Computed values

Calculations on Hf4Fe3Zn [P4/mmm] with SevenNet-l3i5 (machine-learned potential) yield a shear modulus (Hill average) of 29.08 GPa, a Young's modulus (Hill average) of 82.20 GPa, an elastic constant C11 of 227.2 GPa, an elastic constant C12 of 130.1 GPa, an elastic constant C13 of 127.4 GPa and an elastic constant C33 of 205.1 GPa.
Calculations on MgMnZn2N [P4/mmm, #123] with GGA-PBEsol (remark: not the ground state) yield a density of states within about 0.2 eV of the Fermi level of 0.479 states/eV per atom, a spin polarisation near the Fermi level of -40.31 %, a largest spin moment on one atom of 2.747 μB, a magnetocrystalline anisotropy (positive for an easy axis) of 0.001 meV/atom, a magnetocrystalline anisotropy per volume (positive for an easy axis) of 0.017 MJ/m³ and an orbital moment of the most magnetic element of 0.033 μB.